Simulation summary

TiAl$_{2}$ (Cmcm, no. 63) | HSE06 | calculated VBM–CBM gap 0.00 eV